Computed values

Q: What does DFT (r2SCAN) give for lead(II) molybdate (PbMoO<sub>4</sub>) in P2<sub>1</sub>/c?
A: The net magnetization is 0.0 μB/atom.

Task: estimate the DFT (r2SCAN) result for Ga<sub>5</sub>Al<sub>7</sub>O<sub>16</sub> in P6<sub>3</sub>/mmc.
Answer: net magnetization 0.0 μB/atom

Q: What does DFT (r2SCAN) give for Cu<sub>4</sub>CdSn in F-43m?
A: The net magnetization is 0.0 μB/atom.

Task: estimate the r2SCAN+rVV10 result for RaZrSe3 in P63cm.
Answer: net magnetization 0.0 μB/atom

Q: What does r2SCAN+rVV10 give for Cd<sub>2</sub>GeTe<sub>4</sub> in I-4?
A: The net magnetization is 0.0 μB/atom.

Task: estimate the DFT (r2SCAN) result for Ta<sub>2</sub>MoFe in Fm-3m.
Answer: net magnetization 0.0 μB/atom

Task: estimate the DFT (r2SCAN) result for beryllium silicate (Be<sub>2</sub>SiO<sub>4</sub>) in I-4.
Answer: net magnetization 0.0 μB/atom

Q: What does DFT (r2SCAN) give for Ti11N20 in P4/mmm?
A: The net magnetization is 0.0 μB/atom.

Task: estimate the DFT (r2SCAN) result for KSrGeNbO<sub>6</sub> in F-43m.
Answer: net magnetization 0.0 μB/atom

Q: What does r2SCAN+rVV10 give for Rb<sub>2</sub>CaSnTe<sub>4</sub> in I-42m?
A: The net magnetization is 0.0 μB/atom.

Task: estimate the DFT (r2SCAN) result for BaMgMn2O6 in P-31m (remark: the magnetic order is undecided).
Answer: net magnetization 0.6 μB/atom

Task: estimate the DFT (r2SCAN) result for YCuSnSe<sub>3</sub> in R3m.
Answer: net magnetization 0.0 μB/atom